DFT results

Within HSE06 on r2SCAN geometries, a Ga atom (bonded to 4 O; 3.54 Å from the defect) at an O vacancy holding one H (charge -1; as H on metal; the missing O was bonded to 1 In, 1 Ga and 2 Zn; nearest metals Zn at 1.8 Å, In at 2.0 Å, Ga at 2.2 Å, Zn at 2.3 Å and In at 3.4 Å) in amorphous InGaZnO4 (cooled at 270 K/ps) (remark: such values missed their lab check; a learned potential made the glass; it may ionize in a larger cell; metals trap two of the electrons, and in HSE06 such forms are almost never as stable as charge +1; includes a lasting rearrangement of the glass) is found to have a ⁷¹Ga C_Q of -24.2 MHz.